Compound & Space group & Case & Functional & Remark & Result \\
\hline
Y3Sb2Se & P-3m1, No. 164 & P_Se center, sublattice concentration 1/4 & PET-MAD-S 1.6 (machine-learned potential) & - & energy of substitution 0.19 eV \\
Zr6IrSb2 & P-62m, No. 189 & As_Sb center, As doping level: 25% & GGA-PBEsol & - & mean density of states in a window of roughly ±0.4 eV centred on E_F 0.797 states/eV per atom \\
Ta5WMo4 (110) & P4/mmm, No. 123 & 4.5 Å thin film & EAM (force field) & - & surface energy γ 2.14 J/m² \\
Ti4N5 (100) & I4/m, No. 87 & 9.9 Å thin film & HSE & doubtful & E_vac − E_F 3.18 eV \\
MnGa2S2Se2 & P1, No. 1 & - & DFT-LDA & - & largest local spin magnetic moment μ_spin 4.341 μ_B \\
BaPtIn5 & P4/mmm & neutral Ba vacancy, 28-atom cell & r²SCAN & - & mean density of states in a window of roughly ±0.4 eV centred on E_F 0.382 states/eV per atom \\
SnSiGe2 (10-10) & P-3m1, No. 164 & H-terminated 7.1 Å slab & GGA-PBEsol & - & valence band maximum below the vacuum level 4.47 eV \\
Mg2Sc3Ag & P4/mmm, No. 123 & - & r²SCAN & - & lattice constant a 3.524 Å; unit cell dimension c 10.66 Å \\
LiAlPb2O6 & R3, No. 146 & Hg_Li center, sublattice concentration 1/4 & mTASK & - & calculated widest band gap in the vicinity of the Fermi level 0.950 eV; calculated energy gap between occupied and unoccupied states 0.000 eV \\
Sr3Ca3Sn2Si & P-62c, No. 190 & - & r²SCAN & - & crystal density 3.565 g/cm3; avg. NN distance r_NN 3.247 Å; lattice constant a 8.308 Å; unit cell dimension c 10.11 Å; mean interatomic distance between tin and its 9 nearest neighbouring atoms 3.412 Å; mean interatomic distance between silicon and its 9 nearest neighbouring atoms 3.369 Å \\
Sr2CuO3 & Immm & - & PBEsol+DMFT & - & maximum dynamically screened moment of a d shell in the paramagnetic state 0.140 μ_B; max. d-shell μ_inst 0.760 μ_B; m*/m_band 1.607 \\
Ag2Sn & - & (100) film, about 7 Å thick & HSE & - & E_vac − E_F 4.23 eV \\
UNCl & P4/nmm & - & GGA-PBEsol & - & net spin moment 0.67 Bohr magnetons per atom \\
FeVO4 & I-4m2 & Cl substituting for O, 1 in 16 & MS1 & - & total magnetic moment per cell 0.998 μ_B; largest local spin magnetic moment μ_spin 3.956 μ_B \\
NbSi4C5 & I-4m2, No. 119 & neutral V_C center (site 2 of 3), 50 atoms per supercell & r²SCAN & doubtful: the cells may differ in a second way, such as a distortion that only some of them made, so their differences needn't come from the stated change & mean density of states in a window of roughly ±0.4 eV centred on E_F 0.275 states/eV per atom \\
Pt2Au3Ag2 & C2/m & (001) surface, 17.0 Å film & r²SCAN & - & calculated band gap E_g 0.00 eV \\
Ba2Ca3Ag2 (110) & C2/m, No. 12 & 4.2 Å thin film & HSE & - & calculated band gap E_g 0.00 eV \\
rock-salt zirconium(III) nitride & Fm-3m, No. 225 & Li_Zr center, Li doping level: 12.5% & mBEEF & - & mean density of states in a window of roughly ±0.4 eV centred on E_F 0.255 states/eV per atom \\
Pd4Ge (100) & Cmmm, No. 65 & 8.0 Å thin film & mBEEF & - & E_vac − E_F 4.64 eV \\
beta-hafnium molybdate & - & P_O center (3-fold site), sublattice concentration 1/32 & HSE & - & lattice constant a 11.47 Å; b 8.138 Å; unit cell dimension c 7.665 Å; average distance from the impurity site to its closest neighbour 2.332 Å; lattice volume change on a per-atom basis 4.847 % \\
Mn2CoO6 & - & Fe substituting for Mn in a sheet, 1 in 8 & r²SCAN & - & lattice constant a 4.897 Å; thickness between the outermost atoms 1.897 Å; doped-site bond distance d_avg, averaged over the 6 nearest neighbours 1.862 Å; change in the in-plane area per atom -0.335 % \\
CsRbMgFeH6 & P3m1, No. 156 & - & SG4 & - & transverse wave speed c_T in a polycrystalline solid 2.007 km/s; elastic Debye temperature θ_D 266.4 K \\
Zn2Si3O8 & C2/m & Ga substituting for Zn, 1 in 6 & r2SCAN+D3(BJ)-ATM & - & total magnetic moment per cell 1 μ_B; largest local spin magnetic moment μ_spin 0.154 μ_B \\
Ba4Pd4LiAg3Zn4 & R3m, No. 160 & - & PET-OMat-S (machine-learned potential) & - & elastic Debye temperature θ_D 181.4 K \\